r2SCAN+rVV10 gives Ru_5/ML-MoSe2 (ML = monolayer) (lowest total energy among the structures sampled, no cluster-surface reaction) (remark: this method missed its lab check) an energy gain per atom on clustering of isolated adatoms (positive if clustering is favorable) of 1.30 eV, a detachment energy of one atom to an isolated adatom of 1.86 eV, a formation energy per metal atom (reference: bulk metal) of 2.92 eV and an Eb = (E_slab + n E_atom − E_cluster/slab)/n of 3.75 eV. DD-RSH-CAM predicts that the point defect P_i in B3 aluminum arsenide (remark: the guest may have taken a host atom's site) has a minimum P–As interatomic distance in charge state +1 of 2.30 angstrom. DD-RSH-CAM gives the point defect As_O in t-hafnia (remark: a further charge may be stable; this method missed its lab check) a max. stable charge state q of 7 e and a lowest stable charge state of -1 e. r2SCAN+rVV10 gives a 5-atom iridium nucleus on the clean α-Al2O3(0001) surface (energetically best arrangement flat on the substrate) (remark: the program warned about an electronic state; the flat form isn't level) a shortest Ir-Ir bond length in the cluster of 2.37 angstrom, a shortest distance to a surface O atom of 2.12 angstrom, a qB(cluster) of -0.61 e, a ms of the cluster (Hirshfeld, net) of 2.6 μ_B and an adhesion energy from a single-point free-cluster reference at the supported geometry (positive if bound) of 6.91 eV. r2SCAN-D4//ωB97X-D3(BJ) gives the gas-phase dissociative ionization e⁻ + GaCl2(NHtBu) → GaCl(NHtBu)⁺ + Cl + 2 e⁻ (remark: not checked against measurements) a 0 K thermochemical limit for the reaction of 11.25 eV. PBEsol on HSE06 geometries gives interstitial C (charge +2; 7.3 Å into the 4H-SiC from the interface; nearest its centre are C at 0.0 Å, C at 1.3 Å and Si at 1.9 Å) in a stack of 4H-SiC(11-20)/SiO2 interface structure (remark: atoms' shifts narrowly missed their lab check; one small model of the interface) an initial-state Si 2p BE with the defect minus that without it, for one atom 2.9 Å from the defect center of 1.04 eV, an initial-state ΔBE(C 1s) due to the defect (avg. of 3 atoms, 3.1 Å from defect center) of 0.99 eV, an initial-state Si 2p BE with the defect minus that without it, for one atom 3.1 Å from the defect center of 0.74 eV, an initial-state C 1s BE with the defect minus that without it, for one atom 3.2 Å from the defect center of 1.01 eV and an initial-state Si 2p BE with the defect minus that without it, for one atom 3.5 Å from the defect center of 0.74 eV. ωB97M-V/SMD//B3LYP-D4 gives the fourth transition state in the aqueous cleavage of the Si-O bond of SiF3-OAs(OH)2 (a cluster model of arsenic-doped oxide) by OH⁻ (3 further explicit waters, etchant at 1 mol/L, associative path; at this point: H transfer) a Wiberg bond index of the Si–O bond to the leaving group of 0.39, an intrinsic atomic orbital partial charge on the central silicon atom of 1.94 e and an IAO charge on the leaving O of -0.77 e. PBEsol + harmonic transition-state theory on rescaled r2SCAN geometries and vibrations predicts that I migration by the interstitial mechanism in CuAl2 in I4/mcm (on the way I takes a site of Al and pushes that atom out, in the fastest direction, along [001]) (remark: not checked against measurements; the small cell strains the interstitial, raising its energy; the small cell strains the saddle, raising its energy; the whole cell distorts at a saddle, so it may depend much on the cell's size; one saddle of the network is mostly a move of host atoms, with an assumed prefactor; most of the impurity would be trapped at vacancies, so a measured diffusivity would be lower) has a log10 of the diffusion coefficient in m²/s at 100 °C of -16.8, a log10 of the diffusion coefficient in m²/s at 400 °C of -12.3, a log10 of the diffusion coefficient in m²/s at 800 °C of -10.3, an apparent activation energy of the diffusion coefficient at 400 °C of 0.73 eV and a log10 D0 (D0 in m²/s, T = 400 °C) of -6.8.